Calculated properties

LaRh3In4 (Im-3m, cubic)
functional: BEEF-vdW
energy of formation: 0.03 eV/atom